First-principles data

an extra F atom in amorphous Ru50Ta50, in one cell, at the highest saddle of the easiest endless path, with nearby atoms Ta 2.07, Ta 2.08, Ru 2.18 Å away
functional: DFT (r2SCAN)
remark: a learned potential made the glass
imaginary vibrational frequency of F in the fixed host (lowest of three modes): 107 cm⁻¹
second-highest of the three vibrational frequencies of F in the frozen host: 348 cm^-1
F vib. freq. (highest of 3, fixed host): 481 cm^-1